DFT results

RPBE on rescaled r2SCAN geometries gives the F-N pair (F on Cu's site and interstitial N) in Cu in Fm-3m, no. 225 (108 atoms in the defect-free supercell) (remark: not checked against measurements; only an order of magnitude, with no vibrational entropy) a log10 of the equilibrium pairing constant (the pairs' concentration over the product of the lone atoms', all per host atom, in dilute solution at 100 °C) of 3.7 and a log10 of the equilibrium pairing constant (the pairs' concentration over the product of the lone atoms', all per host atom, in dilute solution at 400 °C) of 2.2.

RPBE on rescaled r2SCAN geometries gives the Ru-Ru pair (Ru on Al's site) in Al in Fm-3m, no. 225 (108 atoms in the defect-free supercell) (remark: not checked against measurements; takes r2SCAN's k-mesh correction, which is too large for this functional; the interaction reaches far, so further shells and periodic images may matter; may not be converged with the k-mesh; only an order of magnitude, with no vibrational entropy) a log10 of the equilibrium pairing constant (the pairs' concentration over the product of the lone atoms', all per host atom, in dilute solution at 100 °C) of 4.0 and a log10 of the equilibrium pairing constant (the pairs' concentration over the product of the lone atoms', all per host atom, in dilute solution at 400 °C) of 2.8.